Computed values

VIn2F4 [I4/mmm] by DFT-r2SCAN → magnetization M 0.3 μ_B/atom